First-principles data

compound, method, remark, 0 K thermochemical limit for the reaction [eV]
electron-attachment-induced cleavage of vapor-phase SiH₂(AsH₃) into neutral SiH(AsH₃) and the atomic hydrogen anion, ωB97M-V//ωB97X-D3(BJ), not checked against measurements, 2.50
gas-phase dissociative electron attachment e⁻ + WEtF5 → WF5 + C2H5⁻, r2SCAN-D4//ωB97X-D3(BJ), not checked against measurements, 2.50